Simulation summary

We ran LDA on the neutral Al vacancy (next to 1 N) in Al2As5Ga4N (Pm) (24-atom supercell, referenced to the pure elements) (remark: doubtful: it includes the strain energy of another functional's geometry) and found that its energy of formation is 3.54 eV.
When Al2As3Ga(100) (I-4m2) (film 4.0 angstroms in thickness) is calculated with PBE, the EA is 3.71 eV.
We ran MACE-MPA-0 (machine-learned potential) on a Cd dopant on an In site (site 2 of 3) in As2Ga2In3P3 (Cm) (1/9 substitution) and found that its substitution energy E_sub is 0.41 eV.
We ran r2SCAN on orthorhombic nickel germanide (Pnma) and found that its E_form is -0.26 eV atom⁻¹.